Within r²SCAN+rVV10, a surface Cu atom (bonded to 8 Cu, and to Ge of the adsorbate; level with the adsorbate-free surface's top heavy atom) beside reacted GeH4 (split into GeH3 (on Cu) and H (on Cu)) on pristine copper (100) substrate (coverage 0.99 per nm²) (remark: other products may be lower) is found to have a smallest bonded Cu–Cu distance of 2.49 Å, a d_max(Cu–Cu) of 2.61 Å and a r(Cu_surf–Ge_ads) of 2.49 Å.